Simulation summary

Q: What does DFT-r2SCAN give for calcium rhodium zinc silicide (CaRh3ZnSi) [P-6m2, no. 187]?
A: The field gradient Vzz (Ca) is 1.51 ×10²¹ V/m², the field gradient's asymmetry (Ca) is 0.00, the quadrupole coupling size (Ca) is 1.49 MHz, the highest NQR line (Ca) is 0.319 MHz, the field gradient Vzz (Rh) is 7.16 ×10²¹ V/m² and the field gradient's asymmetry (Rh) is 0.92.

Task: estimate the DFT-r2SCAN result for MgPt6Bi [P4/mmm].
Answer: field gradient Vzz (Mg) -0.13 ×10²¹ V/m², field gradient's asymmetry (Mg) 0.00, quadrupole coupling size (Mg) 0.631 MHz, highest NQR line (Mg) 0.189 MHz, field gradient Vzz (Bi) 11.6 ×10²¹ V/m² and field gradient's asymmetry (Bi) 0.00

Task: estimate the DFT-r2SCAN result for HfTi2Ni3PdAs4 [Pm, no. 6].
Answer: field gradient Vzz (Hf) -14.3 ×10²¹ V/m², field gradient's asymmetry (Hf) 0.65, quadrupole coupling size (Hf) 1162 MHz and highest NQR line (Hf) 238 MHz

Task: estimate the r2SCAN+rVV10 result for cesium rubidium thallium bromide (CsRb3Tl2Br6) [C2/m, no. 12].
Answer: field gradient Vzz (Cs) -2.15 ×10²¹ V/m², field gradient's asymmetry (Cs) 0.24, quadrupole coupling size (Cs) 0.178 MHz, highest NQR line (Cs) 0.038 MHz, field gradient Vzz (Tl) -0.86 ×10²¹ V/m² and field gradient's asymmetry (Tl) 0.96

Task: estimate the r2SCAN+rVV10 result for nickel manganese telluride (Ni2MnTe3) [P21/m, no. 11].
Answer: field gradient Vzz (Mn) -1.44 ×10²¹ V/m², field gradient's asymmetry (Mn) 0.89, quadrupole coupling size (Mn) 11.5 MHz and highest NQR line (Mn) 3.09 MHz

Task: estimate the r2SCAN+rVV10 result for CdSeCl [P2/m, no. 10].
Answer: field gradient Vzz (Cd) 10.9 ×10²¹ V/m², field gradient's asymmetry (Cd) 0.10, field gradient Vzz (Se) 48.4 ×10²¹ V/m², field gradient's asymmetry (Se) 0.19, field gradient Vzz (Cl) -9.27 ×10²¹ V/m² and field gradient's asymmetry (Cl) 0.19

Q: What does r2SCAN+U give for SrCr(AsO4)2 [C2/m, no. 12]?
A: The field gradient Vzz (Sr) is -9.20 ×10²¹ V/m², the field gradient's asymmetry (Sr) is 0.31, the quadrupole coupling size (Sr) is 67.8 MHz, the highest NQR line (Sr) is 11.2 MHz, the field gradient Vzz (Cr) is 7.23 ×10²¹ V/m² and the field gradient's asymmetry (Cr) is 0.79.

Task: estimate the r2SCAN+U result for calcium silver copper fluoride (CaAg2CuF6) [P21/c, no. 14].
Answer: field gradient Vzz (Ag) 3.88 ×10²¹ V/m², field gradient's asymmetry (Ag) 0.81, field gradient Vzz (Ca) -1.63 ×10²¹ V/m², field gradient's asymmetry (Ca) 0.87, quadrupole coupling size (Ca) 1.61 MHz and highest NQR line (Ca) 0.316 MHz

Task: estimate the DFT-r2SCAN result for Ni12Ga3Al [P4/mmm].
Answer: field gradient Vzz (Al) -0.08 ×10²¹ V/m², field gradient's asymmetry (Al) 0.00, quadrupole coupling size (Al) 0.268 MHz and highest NQR line (Al) 0.080 MHz

Task: estimate the DFT-r2SCAN result for Ca2AsH [P4/nmm, no. 129].
Answer: field gradient Vzz (As) -0.83 ×10²¹ V/m², field gradient's asymmetry (As) 0.00, quadrupole coupling size (As) 6.26 MHz, highest NQR line (As) 3.13 MHz, field gradient Vzz (H) -0.045 ×10²¹ V/m² and field gradient's asymmetry (H) 0.00

Q: What does DFT-r2SCAN give for VNi6Pt5 [Immm]?
A: The field gradient Vzz (V) is 3.29 ×10²¹ V/m², the field gradient's asymmetry (V) is 0.31, the quadrupole coupling size (V) is 4.14 MHz and the highest NQR line (V) is 0.878 MHz.

Q: What does r2SCAN+rVV10 give for rubidium silver palladium chloride (Rb3Ag2PdCl9) [P-3m1, no. 164]?
A: The field gradient Vzz (Ag) is 0.60 ×10²¹ V/m² and the field gradient's asymmetry (Ag) is 0.00.

Q: What does DFT-r2SCAN give for Cu5Al intermetallic [Cmmm, no. 65]?
A: The field gradient Vzz (Al) is 0.14 ×10²¹ V/m², the field gradient's asymmetry (Al) is 0.47, the quadrupole coupling size (Al) is 0.485 MHz and the highest NQR line (Al) is 0.140 MHz.

Q: What does r2SCAN+rVV10 give for PdH2I8 [P-1, no. 2]?
A: The field gradient Vzz (H) is 1.20 ×10²¹ V/m², the field gradient's asymmetry (H) is 0.03, the quadrupole coupling size (H) is 0.083 MHz and the highest NQR line (H) is 0.063 MHz.

Q: What does DFT-r2SCAN give for MgRhZn4 intermetallic [Pmma, no. 51]?
A: The field gradient Vzz (Mg) is -1.01 ×10²¹ V/m², the field gradient's asymmetry (Mg) is 0.56, the quadrupole coupling size (Mg) is 4.87 MHz, the highest NQR line (Mg) is 1.38 MHz, the field gradient Vzz (Rh) is 2.18 ×10²¹ V/m² and the field gradient's asymmetry (Rh) is 0.03.

Q: What does DFT-r2SCAN give for CuGaGeS4 [I-4]?
A: The field gradient Vzz (S) is -13.0 ×10²¹ V/m², the field gradient's asymmetry (S) is 0.95, the quadrupole coupling size (S) is 21.8 MHz and the highest NQR line (S) is 12.4 MHz.